First-principles data

| crystal | space group | system | functional | remark | result | observed |
|---|---|---|---|---|---|---|
| orthorhombic AuLiSe | Cmcm | - | TM | doubtful: it includes the strain energy of another functional's geometry | formation energy -0.5 eV per atom | - |
| monoclinic InAlK2Sb2 | P2_1/m | superlattice period 4 + 4 | TPSS | doubtful: it includes the strain energy of another functional's geometry | formation energy -0.3 eV per atom | - |
| hexagonal MoNbC2 | P6_3/mmc | - | r²SCAN | - | volume 11 Å³ per atom | - |
| Mg2CoRhGa3 | P2/m | 2 + 2 superlattice | r²SCAN | doubtful | lattice constant a 6.806 Å; β of the conventional cell 110.3 ° | - |
| tetragonal ordered ZnTe0.5Se0.5 | I-42d | - | evGW@r2SCAN | - | calculated band gap 2.7 eV | ZnTe0.5Se0.5 (alloy, F-43m): band gap 2.3 eV |
| monoclinic Ga2AgS3Br | Cm | - | GGA-PBEsol | - | volume 23 Å³ per atom | - |
| rhombohedral Sc4SbAsS2 | R-3m | superlattice period 1 + 1 | r²SCAN | - | volume 20 Å³ per atom | - |
| monoclinic Hf4Sc2AsP | C2/m | superlattice period 2 + 2 | MS0 | - | density of states within about 0.4 eV of the Fermi level 0.765 states/eV per atom | - |
| CoAgCu4 | Amm2 | 1 + 1 superlattice | HSE | - | magnetic moment 0.3 μB per atom | - |
| tetragonal NiCrBaAs2 | I-4m2 | - | GGA-PBEsol | - | density of states within about 0.4 eV of the Fermi level 0.592 states/eV per atom; largest spin moment on one atom 2.133 μB | - |
| InSb2Se | - | sheet, parallel bilayer, Sb-on-In stacking | HSE06+D3(BJ) | - | density of states within about 0.2 eV of the Fermi level 0.354 states/eV per atom | - |
| rhombohedral ZnHf2N | R-3m | - | SCAN | doubtful: it includes the strain energy of another functional's geometry | formation energy -1.1 eV per atom | - |
| tetragonal Pt2NdSiGe | I4mm | superlattice period 1 + 1 | r²SCAN | - | volume 19 Å³ per atom | - |
| CuBSeS | I212121 | 1 + 1 superlattice | GGA-PBEsol | doubtful | electron effective mass 0.43 electron masses | - |
| WPt2Pd2 | C2/m | - | WC | - | density of states within about 0.4 eV of the Fermi level 0.738 states/eV per atom | - |
| monoclinic Ga6N3P2As | Pm | - | SevenNet-0 (machine-learned potential) | - | bulk modulus 65 GPa | - |